Simulation summary

[r2SCAN+rVV10] titanium-doped HfO2, monoclinic P21/c polymorph, 6.25% cation-site doping, on a (111) polar-phase template at -3% epitaxial strain, in its own energetically favored orientation, one Hf30Ti2O64 quasirandom configuration (remark: the monoclinic phase is strongly distorted): ECN of Ti = 5.2, average length of bonds to Ti = 1.949 Å, ECN of Hf = 6.4, average length of bonds to Hf = 2.101 Å, ECN of O = 3.2, average length of bonds to O = 2.094 Å
[r2SCAN+rVV10] Ti-alloyed polar Pca2₁ Hf0.5Zr0.5O2 with Ti on 6.25% of cation sites, on a (001) polar-phase template at +1% epitaxial strain, in its own energetically favored orientation, one Hf15Zr15Ti2O64 quasirandom configuration: ECN of Ti = 5.6, average length of bonds to Ti = 1.996 Å, ECN of Hf = 6.7, average length of bonds to Hf = 2.131 Å, ECN of Zr = 6.7, average length of bonds to Zr = 2.145 Å